Simulation summary

Calculations on solid Fe(C8H7F3NOS)2(OtBu) (C8H7F3NOS has SMILES Cc1nc(C=C([O-])C(F)(F)F)sc1C) (crystal of discrete molecules packed in P-1, 2 f.u. in the primitive cell) with rev-vdW-DF2 (remark: this method missed its lab check on differences between like compounds; this functional's sublimation energies depend on the pseudopotentials) yield an enthalpy of sublimation at 298 K of 176.7 kJ/mol.

With PBE0-D4//rev-vdW-DF2, we obtain for solid Mg(tmeda)(hfac)2 (crystal of discrete molecules packed in C2/c, 2 f.u. in the primitive cell) (remark: the same calculation in rev-vdW-DF2 missed its lab check on differences between like compounds) an enthalpy of sublimation at 298 K of 94.8 kJ/mol.